First-principles data

formula & space group & method & energy of mixing ΔE$_{mix}$ (reference states: V$_3$Mn$_2$Co and V$_3$Mn$_2$Pd, both in space group P4/mmm) [meV per atom] & isotropic Poisson ratio (VRH) & polycrystalline longitudinal sound velocity [km s⁻¹] & polycrystalline shear wave velocity [km s⁻¹] & elastic Debye temperature θ$_D$ [K] \\
\hline
V$_6$Mn$_4$CoPd & I4/mmm & PBEsol & 45.31 & 0.335 & 6.688 & 3.330 & 487.0 \\